When Ni migration by the vacancy mechanism in MoP (P-6m2) (on P's site, paired with a vacancy of P) is calculated with PBEsol on r2SCAN geometries (remark: not checked against measurements; an upper bound; activation energies built on it missed their lab check), the in-plane migration barrier, (001) plane is 1.82 eV, the upper bound on the migration barrier for three-dimensional diffusion is 3.72 eV and the E_saddle,max (solute hops) − E_min (solute–vacancy pair) is 0.89 eV. We ran PBEsol on r2SCAN geometries on Ag diffusion by exchange with a vacancy in vanadium nitride (P-6m2) (V-site substitutional–vacancy pair, vacancy also on the V site) (remark: not checked against measurements; a structure wasn't relaxed in its final electronic state; activation energies built on it missed their lab check) and found that its in-plane migration barrier, (001) plane is 2.87 eV, its upper bound on the migration barrier for three-dimensional diffusion is 3.03 eV and its E_saddle,max (solute hops) − E_min (solute–vacancy pair) is 1.82 eV. We ran PBEsol on diffusion of the pair of substitutional S and a vacancy on Al sites in bulk CsCl-type NiAl (remark: not checked against measurements; the defect's lowest form includes an antisite, and might come apart) and found that its diffusion barrier is 2.18 eV. When Nb migration by the interstitial mechanism in ZrB2 (P6/mmm) is calculated with optB86b-vdW on r2SCAN geometries (remark: not checked against measurements), the in-plane migration barrier, (001) plane is 1.37 eV, the migration energy for three-dimensional diffusion is 1.40 eV, the ΔE (true interstitial − most stable form, on a host atom's site) is 0.58 eV and the interstitial migration energy E_m along a path that never takes a substitutional site is 0.79 eV.